Calculated properties

| formula | symmetry | system | theory | remark | heat of solution from its element [eV] |
|---|---|---|---|---|---|
| stannite Cu₂ZnGeTe₄ | - | dilute B-for-Ge substitution | r²SCAN+rVV10 | with a chemical potential of -0.14 eV for the replaced atom | 0.91 |
| orthorhombic SrPdIn₂ | Cmcm | Cu at infinite dilution | r2SCAN | it replaces Pd; with a chemical potential of -0.93 eV for the replaced atom | 0.33 |
| trigonal diiron silicide (Fe₂Si) | P3̄m1 | Ga at infinite dilution | r2SCAN | it replaces Fe; with a chemical potential of -0.16 eV for the replaced atom | 0.54 |
| cubic Sc₃In | - | Sn at infinite dilution | r2SCAN | it replaces In; with a chemical potential of -1.46 eV for the replaced atom | -2.02 |
| cubic yttrium hexaboride (YB₆) | Pm3̄m | Cu at infinite dilution | r2SCAN | it replaces Y; with a chemical potential of -3.23 eV for the replaced atom | 0.84 |
| orthorhombic calcium iridate (CaIrO₃) | Cmcm | Bi at infinite dilution | r2SCAN | it replaces Ca; with a chemical potential of -5.29 eV for the replaced atom | -0.60 |
| tetragonal SrIn₄ | I4/mmm | Ga at infinite dilution | r2SCAN | it replaces In; with a chemical potential of -0.09 eV for the replaced atom | -0.09 |
| hexagonal Nb₅N₆ | P6₃/mcm | Cu at infinite dilution | r2SCAN | it replaces Nb; with a chemical potential of -1.92 eV for the replaced atom | 0.66 |
| tetragonal Mg₂CoIr₅B₂ | P4/mbm | Cu at infinite dilution | r2SCAN | it replaces Co; with a chemical potential of -0.34 eV for the replaced atom | -0.25 |
| C40 tantalum disilicide | P6₂22 | Ga at infinite dilution | r2SCAN | it replaces Si; with a chemical potential of -0.22 eV for the replaced atom | 0.08 |
| hexagonal Mn3Sn | P63/mmc | dilute As solute | r2SCAN | it replaces Sn; with a chemical potential of -0.16 eV for the replaced atom | -0.22 |
| monoclinic CaGa₄ | C2/m | Zr at infinite dilution | r2SCAN | it replaces Ga; with a chemical potential of -0.17 eV for the replaced atom | 0.17 |
| EuCdPb | P63mc | dilute Pd solute | r2SCAN | it replaces Cd; with a chemical potential of -0.29 eV for the replaced atom | -0.66 |
| tetragonal ZrPdCuSi₂ | I4̄m2 | dilute B-for-Si substitution | r2SCAN | with a chemical potential of -0.35 eV for the replaced atom | 0.57 |